Q: What does LAK on r²SCAN geometries give for an O atom (bonded to 2 Ga and 1 Zn; 3.89 Å from the defect) at an O vacancy with two H 3.6 and 3.9 Å away (charge +2; as one H on metal and a hydroxyl; the missing O was bonded to 1 In and 3 Zn; the metals nearest to the vacant site are Zn at 1.7 Å, Zn at 2.2 Å, Zn at 2.2 Å, In at 2.5 Å and Zn at 3.0 Å) in amorphous 2:1:3 indium-gallium-zinc oxide (remark: such values missed their lab check; a learned potential made the glass)?
A: The ¹⁷O quadrupole coupling constant (C_Q) is 4.41 MHz.

Q: What does r²SCAN on HSE06 geometries give for a defect pair of a titanium-on-hafnium substitution and an aluminum-on-zirconium substitution in ordered Hf0.5Zr0.5O2 (Pc, monoclinic) (polar orthorhombic phase, Hf and Zr in alternate (001) planes, charge 0, spin 1/2, about C1 symmetry, nucleus: Hf with 7 O at 2.00 to 2.31 Å, 2.31 Å from the atom with the most spin) (remark: a lower, rearranged state exists; the isotropic part lacks core polarization)?
A: The A_iso(¹⁷⁷Hf) is -12.4 MHz and the ¹⁷⁷Hf anisotropic hyperfine parameter b (A∥ = a + 2b) is -0.17 MHz.

Task: estimate the r²SCAN+rVV10 result for the etch step (*Ge)(*GeF)GeF2 + HF(g) → (*GeF)GeF3 + *GeH (HF breaking the Ge-Ge back bond; once the site has reacted with 1 F2) on Ge(110), with one F on each top Ge atom (1.36 nm² cell).
Answer: change in outward dipole moment per cell from the initial surface to the adsorbed products -0.05 e Å

Q: What does r²SCAN-D4/SMD//B3LYP-D4 give for the aqueous oxidation of the Ge-H bond of Ge(SiH3)3-H (a cluster model of SiGe) by ClO⁻ (3 further explicit waters, etchant at 1 mol/L, one-step oxidation) (remark: this method missed its lab check)?
A: The free energy of the pre-reaction complex with respect to the isolated reactants at 25 °C is 38.6 kJ/mol, the Gibbs energy of the transition state relative to the separated reactants (Ge-O forms, H-O forms, Ge-H breaks and O-Cl breaks, 25 °C) is 60.7 kJ/mol and the relative Gibbs energy of the post-reaction complex (25 °C, separated reactants as zero) is -299.1 kJ/mol.